DFT results

## amorphous InGaZnO4 (cooled at 270 K/ps), Zn atom (bonded to 4 O; 3.68 Å from the defect) at an O vacancy holding one H (charge -1; as H on metal; the missing O was bonded to 2 In and 2 Ga; nearest metals Ga at 2.1 Å, In at 2.4 Å, Ga at 2.4 Å, In at 2.8 Å and In at 3.2 Å)
LAK on r2SCAN geometries results
remark: such values missed their lab check; a learned potential made the glass; it may ionize in a larger cell; metals trap two of the electrons, and in HSE06 such forms are almost never as stable as charge +1; includes a lasting rearrangement of the glass
⁶⁷Zn quadrupole coupling C_Q (eQV_zz/h): 16.5 MHz